Computed values

Crystal	Case	Functional	Remark	log10 of the net rate per site in s⁻¹ at 150 °C, ignoring competing reactions	log10 of the net rate per site in s⁻¹ at 250 °C, ignoring competing reactions	log10 of the net rate per site in s⁻¹ at 350 °C, ignoring competing reactions
amorphous HfO2 with 6.7 OH per nm²	reaction O-[C4H12NSi]* + Hf(NMe2)4 → O-Hf(NMe2)3* + [C4H12NSi]NMe2 (Hf(NMe2)4 = tetrakis(dimethylamido)hafnium) at a full inhibitor layer of bis(dimethylamino)dimethylsilane (bound by SiMe2(NMe2)2 + H* → SiC4H12N* + C2H7N; 1.7 per nm²), 1.19 nm² cell, gas at 10 Pa	transition-state theory on ωB97M-V//r²SCAN+rVV10	not checked against measurements; a higher saddle may lie on the way; an unconfirmed saddle; one patch of a glass that a learned potential made; other bonds change too; with estimated vibrations	-15.0	-13.5	-12.4